Simulation summary

r2SCAN+rVV10+SOC gives neutral Zn$_\text{Mg}$ in MgLaCuZn (F$\bar{4}$3m, #216) (supercell of 32 atoms) a mean density of states in a window of roughly ±0.4 eV centred on E$_{F}$ of 0.515 states/eV per atom.
optB86b-vdW predicts that B2 NiAl has a mean density of states in a window of roughly ±0.4 eV centred on E$_{F}$ of 0.439 states/eV per atom.
optB88-vdW predicts that neutral Cu$_\text{Al}$ (next to 7 Al, 3 Cu and 2 Mo) in TaMoCuAl$_{8}$ (Cm, #8) (supercell of 33 atoms) (remark: doubtful: the average over energy may be far from the value at the Fermi level itself, and can even change the other way) has a mean density of states in a window of roughly ±0.4 eV centred on E$_{F}$ of 0.271 states/eV per atom.
DFT (r2SCAN) predicts that Pb$_\text{As}$ (4-fold site) in La$_{2}$Rh$_{4}$NiAs$_{3}$ (C222, #21) (on 1 of 9 sublattice sites) has a mean density of states in a window of roughly ±0.4 eV centred on E$_{F}$ of 0.734 states/eV per atom, a degree of spin polarisation around E$_{F}$ of -15.56 %, a total magnetization of the cell of 2.284 μ_B and a largest atomic spin magnetic moment of 0.602 μ_B.
DFT (r2SCAN) gives TaMoRuCo5 (Amm2) a mean density of states in a window of roughly ±0.4 eV centred on E$_{F}$ of 0.829 states/eV per atom.
DFT (r2SCAN) gives a neutral Nb vacancy (site 2 of 4) in Nb2CN (P3m1) (32-atom cell) a mean density of states in a window of roughly ±0.4 eV centred on E$_{F}$ of 0.315 states/eV per atom.
r2SCAN+rVV10 gives Hf$_{15}$Te$_{11}$Br (Cm, #8) a mean density of states in a window of roughly ±0.4 eV centred on E$_{F}$ of 0.518 states/eV per atom.
hybrid DFT (HSE06) predicts that neutral Rh$_\text{Ge}$ (4-fold site) in La$_{2}$Rh$_{4}$ZnGe$_{3}$ (P$\bar{4}$m2, #115) (supercell of 30 atoms) has a mean density of states in a window of roughly ±0.4 eV centred on E$_{F}$ of 0.419 states/eV per atom.
optPBE-vdW gives Gd$_\text{Ti}$ in ZrTiSe$_{4}$ (P2/m, #10) (on 1 of 4 sublattice sites) a mean density of states in a window of roughly ±0.4 eV centred on E$_{F}$ of 0.249 states/eV per atom, a degree of spin polarisation around E$_{F}$ of 2.59 %, a total magnetization of the cell of 6.906 μ_B and a largest atomic spin magnetic moment of 6.745 μ_B.
vdW-DF3-opt1 predicts that Ge$_\text{Bi}$ (11-fold site) in a sheet of CuBi (on 1 of 16 sublattice sites) has a mean density of states in a window of roughly ±0.4 eV centred on E$_{F}$ of 0.342 states/eV per atom.
OFR2 gives HfZrV$_{2}$C$_{3}$N (P2/m, #10) (remark: doubtful: the cells may differ in a second way, such as a distortion that only some of them made, so their differences needn't come from the stated change) a mean density of states in a window of roughly ±0.4 eV centred on E$_{F}$ of 0.412 states/eV per atom.
hybrid DFT (HSE06) gives neutral V$_\text{Ti}$ (site 3 of 3) in NbTi$_{3}$O$_{8}$ (Pmm2, #25) (supercell of 24 atoms) a mean density of states in a window of roughly ±0.4 eV centred on E$_{F}$ of 0.108 states/eV per atom.
DFT (PBEsol) gives Co substituting for Ir in BaIr2RhGa4 (R-3m) (1 in 8) a mean density of states in a window of roughly ±0.4 eV centred on E$_{F}$ of 0.459 states/eV per atom.
r2SCAN+SOC predicts that a neutral Y vacancy (15-fold site) in Y3AlN (Cmcm) (30-atom cell) has a mean density of states in a window of roughly ±0.4 eV centred on E$_{F}$ of 0.628 states/eV per atom.
r2SCAN+SOC predicts that Sc$_{3}$RuGa$_{2}$Al$_{3}$ (P31m, #157) has a mean density of states in a window of roughly ±0.4 eV centred on E$_{F}$ of 0.507 states/eV per atom.
DFT (r2SCAN) gives Ga$_\text{In}$ in Mg$_{3}$RhIn$_{3}$ (P6$_{3}$/mmc, #194) (on 1 of 12 sublattice sites) a mean density of states in a window of roughly ±0.4 eV centred on E$_{F}$ of 0.354 states/eV per atom.
rev-vdW-DF2 predicts that neutral Cu$_\text{In}$ in CuInTe$_{2}$ (R3m, #160) (supercell of 28 atoms) has a mean density of states in a window of roughly ±0.4 eV centred on E$_{F}$ of 0.270 states/eV per atom.
mBEEF gives Ta4N5 (I4/m) a mean density of states in a window of roughly ±0.4 eV centred on E$_{F}$ of 0.181 states/eV per atom.
MS-PBEl predicts that S$_\text{P}$ in Y$_{2}$PTe (R3m, #160) (S doping level: 14.3%) has a mean density of states in a window of roughly ±0.4 eV centred on E$_{F}$ of 0.418 states/eV per atom.
r2SCAN+SOC gives AgSb3 (R-3m) a mean density of states in a window of roughly ±0.4 eV centred on E$_{F}$ of 0.468 states/eV per atom.
optB88-vdW gives Sc$_{2}$CoAl$_{8}$ (P4/mmm, #123) a mean density of states in a window of roughly ±0.4 eV centred on E$_{F}$ of 0.327 states/eV per atom.
BLYP predicts that Heusler FeCo$_{2}$Ge (Fm$\bar{3}$m, #225) has a mean density of states in a window of roughly ±0.4 eV centred on E$_{F}$ of 1.176 states/eV per atom and a largest atomic spin magnetic moment of 2.760 μ_B.
DFT (r2SCAN) predicts that W$_\text{Nb}$ (site 2 of 2) in HfNb$_{2}$Mo$_{3}$N$_{6}$ (P312, #149) (on 1 of 6 sublattice sites) has a mean density of states in a window of roughly ±0.4 eV centred on E$_{F}$ of 0.384 states/eV per atom.
mBEEF gives Ti$_{5}$Al$_{2}$N$_{3}$ (R$\bar{3}$m, #166) a mean density of states in a window of roughly ±0.4 eV centred on E$_{F}$ of 0.434 states/eV per atom.